First-principles data

[HSE06] hexagonal gallium nitride, manganese-vacancy pair (MnGa–VGa), charge 0, spin 5/2, about Cs symmetry, nucleus: Ga with 4 N at 1.93 to 1.95 Å, 3.21 Å from the atom with the most spin, mean of 2 alike (remark: may be spin-contaminated): ⁶⁹Ga quadrupole coupling constant = 3.60 MHz, η_EFG = 0.28, spin density integrated over the atom's Voronoi cell = 0.012 electrons, spin-up minus spin-down s occupation in the atom's PAW sphere = 0.003 electrons, p-projected spin magnetization within the atom's PAW sphere = 0.005 electrons, atomic d spin population ρ_d (PAW sphere) = 0.003 electrons
[r2SCAN+rVV10 on rev-vdW-DF2 geometries] (0001) face of bare cobalt, ordered monolayer of the carboxylic acid C13H23F3O2 (R-COOH → RCOO* + ½ H2, R = 12,12,12-trifluorododecyl), 4.76 molecules per nm², 1 per cell (remark: not checked against measurements; uncertain by about 0.2 μB): Δμ_spin of the ferromagnetic slab (coated − uncoated) = 0.2 μB per molecule